{"compound": "FeS", "system": "free-standing 2D crystal, lattice fixed to that of FeSe", "method": "DFT (PBEsol)", "remark": "doubtful", "theoretical band gap [eV]": 0.0}
{"compound": "monoclinic Ag₂CO₃", "system": "-2.4% strain along the [010] axis, no transverse cell relaxation", "method": "HSE06@PBE", "theoretical band gap [eV]": 1.8, "expt.": "unstrained Ag2CO3 (monoclinic, P21/m): band gap 2.5 eV"}
{"compound": "CdI₂", "space_group": "R-3m, no. 166", "method": "SCAN", "theoretical band gap [eV]": 2.3, "expt.": "CdI2 (phase not stated): band gap 3.1 eV (bulk)"}
{"compound": "ZnIn2Se4", "space_group": "Fd-3m", "method": "DFT (PBE)", "theoretical band gap [eV]": 0.3, "expt.": "ZnIn2Se4 (thiogallate, I-4): band gap 1.74 eV (300 K, indirect, optical)"}
{"compound": "ZrHf₂Nb", "space_group": "Pmm2, no. 25", "method": "DFT (PBE)", "theoretical band gap [eV]": 0.0}
{"compound": "cubic SrMoO3", "space_group": "Pm-3m", "method": "PBEsol+U", "theoretical band gap [eV]": 0.0}
{"compound": "ZrCr₂Nb₂N₅", "space_group": "Imm2, no. 44", "method": "DFT (PBE)", "remark": "not the ground state", "theoretical band gap [eV]": 0.0}
{"compound": "BiScO₃", "space_group": "R3c, no. 161", "system": "(0001) in-plane biaxial strain of -0.5%", "method": "GW (G₀W₀@PBEsol)", "theoretical band gap [eV]": 4.0}
{"compound": "SiO2", "space_group": "P6222", "method": "hybrid DFT (HSE06)", "theoretical band gap [eV]": 7.6, "expt.": "SiO2 (α-quartz, P3121): band gap 8.9 eV"}
{"compound": "Al₄AsPTe₃", "space_group": "P-6m2, no. 187", "method": "hybrid DFT (HSE06)", "theoretical band gap [eV]": 0.0}
{"compound": "CuIn₂GeO₆", "space_group": "P-6m2, no. 187", "system": "(11-20) in-plane biaxial strain of -3%", "method": "PBEsol+D3(BJ)", "theoretical band gap [eV]": 0.0}
{"compound": "YGaAl₂N₄", "space_group": "P3m1, no. 156", "system": "lattice fixed to that of ScGaAl₂N₄", "method": "GW (G₀W₀@PBE)", "theoretical band gap [eV]": 2.9}
{"compound": "Ge₄OS₃", "space_group": "Pm, no. 6", "system": "-0.8% [010] uniaxial strain", "method": "HSE06@PBE", "theoretical band gap [eV]": 1.4}
{"compound": "SrSnTi₂O₆", "space_group": "I-42m, no. 121", "method": "DFT (PBE)", "theoretical band gap [eV]": 1.3}
{"compound": "Li4GeCO6", "space_group": "C2", "system": "at 8 GPa", "method": "mBJ", "theoretical band gap [eV]": 6.8}
{"compound": "BiSbO3", "space_group": "R-3", "method": "WC", "theoretical band gap [eV]": 2.0}
{"compound": "SnO₂", "space_group": "P6₃mc, no. 186", "method": "r²SCAN+D3(BJ)", "remark": "doubtful", "theoretical band gap [eV]": 2.4, "expt.": "SnO2 (P42/mnm): band gap 3.5 eV (approximate)"}
{"compound": "VNbN₂", "space_group": "P3m1, no. 156", "system": "under an applied pressure of 6 GPa", "method": "DFT (r2SCAN)", "theoretical band gap [eV]": 0.0}
{"compound": "SbPF₁₀", "space_group": "P-1, no. 2", "method": "PBE+D3(BJ)", "theoretical band gap [eV]": 4.2}
{"compound": "PbZrO₃", "space_group": "P4mm, no. 99", "method": "HSE03", "theoretical band gap [eV]": 3.1}
{"compound": "SnGeBi₂Te₅", "space_group": "P1, no. 1", "system": "ordering with P1 symmetry, 56% of pairs unlike", "method": "SCAN", "remark": "doubtful: the k-points may have missed a band edge, or a crossing of bands", "theoretical band gap [eV]": 0.2}
{"compound": "CsLuScCAs", "space_group": "P4₂mc, no. 105", "method": "B3LYP", "theoretical band gap [eV]": 1.7}
{"compound": "wurtzite AlSb", "space_group": "P63mc", "method": "DFT (PBE)", "theoretical band gap [eV]": 0.9, "expt.": "AlSb (F-43m): band gap 1.65 eV (300 K)"}
{"compound": "ordered Cd₀.₅Zn₀.₅S", "space_group": "P-4m2, no. 115", "method": "GLLB-SC", "theoretical band gap [eV]": 2.9}